r2SCAN+rVV10 predicts that Li2PoBr6 in P-31m has a formation energy of -1.08 eV/atom.